DFT results

Compound  Space group  System  Method  Remark  Highest-frequency Γ mode without LO–TO splitting [cm^-1]
CoMo  P4/mmm  -1% isotropic strain within the (001) plane  HSE06  without LO-TO splitting  255
WSnS2Se2  R3m  -  rVV10  without LO-TO splitting  366
CdPbBaO2Br2  Cm  -  SevenNet-l3i5 (machine-learned potential)  without LO-TO splitting  476
La2BaSe3  P-3m1  -  PET-OMat-S (machine-learned potential)  without LO-TO splitting  170
MgBe5S2Te4  P3m1  +3% uniaxial strain along [0001]  CHGNet 0.3.0+D3(BJ) (machine-learned potential)  without LO-TO splitting  657
AcCuTeO6  P312  +2.4% shear strain between [11-20] and [0001]  PBEsol  without LO-TO splitting  683
SnBrI3  P21  -  LDA  without LO-TO splitting  244
CuGdO2  P63/mmc  -1% isotropic strain within the (0001) plane  r²SCAN  without LO-TO splitting  728
CuMn2Ge  P4/mmm  -  PBEsol  without LO-TO splitting  293
paraelectric barium aluminate  -  -  r²SCAN  without LO-TO splitting  970
Sn2ZrHfTe8  I-4m2  -  MACE-MPA-0 (machine-learned potential)  without LO-TO splitting  165
Cd4SSe3  Pmn21  at 6 GPa  HSE06  without LO-TO splitting  306